Simulation summary

DFT-LDA run on Mg2Hg3Te5 (Imm2), +2.25% shear strain between [100] and [010] finished: computed energy gap = 0.19 eV